DFT results

Ba₂CrN₃ (No. 2) | r2SCAN meta-GGA | mean on-site interatomic force constant (IFC) for Ba: 89 N/m | mean on-site interatomic force constant (IFC) for Cr: 616 N/m | mean on-site interatomic force constant (IFC) for N: 205 N/m
AgGa₃As₂Se₂ (No. 115) | r2SCAN meta-GGA | electronic part of the relative permittivity (ε_el): 9.89 | ionic contribution to the dielectric constant: 2.58 | n: 3.15 | birefringence: 0.102 | reflectance in the transparent region below the gap: 0.268 | optical polarizability: 34.1 Å³ per formula unit